r²SCAN gives HfV2O7 (Pa-3) a calculated spin-orbit-corrected direct band-gap energy of 3.07 eV.
r²SCAN+rVV10 gives AcHICl (R3m) a calculated spin-orbit-corrected direct band-gap energy of 4.11 eV.
r²SCAN+rVV10 predicts that BiInSeS2 (P21/m, #11) has a calculated spin-orbit-corrected direct band-gap energy of 1.54 eV.
r²SCAN predicts that cation-ordered wurtzite Zn3WN4 has a calculated spin-orbit-corrected direct band-gap energy of 3.19 eV.